crystal; symmetry; functional; remark; result
CrSb3P6O24; R3; r2SCAN+U; -; "computed a_V (lowest direct gap) -4.88 eV; logarithmic volume derivative of the magnetic moment 0.00; bulk modulus under hydrostatic loading 72.4 GPa"
Sc4CN; P2/m; r²SCAN; -; "interband ε_2 at 0.5 eV 7.3; interband ε_2 at 0.75 eV 14; interband ε_2 at 1 eV 24; interband ε_2 at 1.25 eV 13; interband ε_2 at 1.5 eV 13; interband ε_2 at 2 eV 4.6"
Cu4RhZr5; P4/mmm; r²SCAN; metallic, and in good metals electrons carry most of the heat; "B/G ratio 3.57; longitudinal speed of sound 4.86 km/s; shear sound velocity 2.20 km/s; Debye sound velocity v_D 2.48 km/s; Debye temperature θ_D 284 K; κ_ph,min 0.77 W/m·K"
SnInNaSe4; I-4; r2SCAN+rVV10; -; effective mass of electrons 0.31 m₀
Hf2Ce2O5S2; I4/mmm; r²SCAN; -; ΔH_f -3.40 eV per atom
Ca4GeN4; P-1; HSE06; -; computed band-gap energy 2.58 eV
La2NiRhO6; C2/m; r2SCAN+U; -; degree of transport spin polarisation -98 %
HfAu3Te4; P-43m; r2SCAN+rVV10; -; "Au 5d orbital occupancy per atom 9.7; band center ε_5d − E_F of occupied Au states -4.36 eV; Hf 5d orbital occupancy per atom 3.1; band center ε_5d − E_F of occupied Hf states -2.53 eV; Te 5s orbital occupancy per atom 1.9; band center ε_5s − E_F of occupied Te states -11.22 eV"
PuNiK2O6; I4/mmm; r2SCAN+U; -; "energy separation between the spin-up and spin-down valence band maxima 0.36 eV; conduction band edge splitting ΔE_c between spin channels 1.43 eV"
UAuCsTe3; Cmcm; r2SCAN+rVV10; -; "Au–Te nearest-neighbor distance 2.73 Å; U–Te nearest-neighbor distance 3.05 Å; Cs–Te nearest-neighbor distance 3.81 Å"
C7H6ClN5Zn; Cc; r2SCAN+rVV10; -; ΔH_f -0.09 eV per atom
La3RhO6; R-3; r²SCAN; -; "zz component of the La electric-field-gradient tensor in its principal axis system -8.23 ×10²¹ V/m²; EFG asymmetry parameter η at the La site 0.39; magnitude of the La quadrupole coupling constant 41.0 MHz; highest La NQR frequency 8.65 MHz"